crystal	symmetry	system	method	remark	ΔE_sub [eV]
Cr1 N3 Ti1 W1	P3m1	Ni replacing Cr, 1 in every 4 substituted	DFT (r2SCAN)	doubtful: the cells may be in different spin or electronic states, so their differences needn't come from the stated change	0.27
BaPtBi	P-6m2	La substituting for Ba, 1 in 8	r²SCAN+SOC	doubtful: it includes the strain energy of another functional's geometry	-0.29
zinc-blende indium arsenide	F-43m	Ru replacing In, 1 in every 16 substituted	BLYP	doubtful: it includes the strain energy of another functional's geometry	1.53
A15 V3Pd	Pm-3n	Ru substituting for Pd, 1 in 8	WC	doubtful: it includes the strain energy of another functional's geometry	-0.64
NbO (niobium monoxide)	Pm-3m	C replacing O, 1 in every 12 substituted	SevenNet-l3i5 (machine-learned potential)	-	4.22
Cu2PS4	I-42m	As substituting for P, 1 in 8	hybrid DFT (HSE06)	doubtful: it relaxed to a cell whose proportions differ from the given one's by over 8%	1.07
Sn2PtSe6	C2/m	P substituting for Se (next to 1 Pt and 2 Sn), 1 in 18	r²SCAN+rVV10	-	1.54
Al1 Au2 Ca1	R-3m	Sr replacing Ca, 1 in every 8 substituted	hybrid DFT (HSE06)	-	0.05
Al2 As1 P1	R3	Si replacing P (site 1 of 2), 1 in every 8 substituted	DFT (PBEsol)	-	1.78
Au2 Pd3 Sn2	C2/m	Cd replacing Au, 1 in every 8 substituted	r²SCAN+SOC	doubtful: it includes the strain energy of another functional's geometry	-0.19
anti-ReO3 copper(I) nitride	-	Hf replacing Cu, 1 in every 24 substituted	hybrid DFT (HSE06)	doubtful: it includes the strain energy of another functional's geometry	1.30
Ba3SSe2	P-3m1	N substituting for S, 1 in 4	DFT (PBEsol)	-	4.93
Hf2Nb2TiC5	R3m	Zr substituting for Ti, 1 in 4	DFT (PBEsol)	-	0.11
Co1 Pt3	Pm-3m	Mn replacing Co, 1 in every 8 substituted	DFT (r2SCAN)	-	-1.43
Cu3Au-type NbIr3	-	Na replacing Ir, 1 in every 24 substituted	DFT (PBEsol)	-	3.74
C2 In2 V1 Zr3	P3m1	P replacing C (next to 3 V and 3 Zr), 1 in every 8 substituted	SCAN+rVV10	doubtful: it includes the strain energy of another functional's geometry	-0.62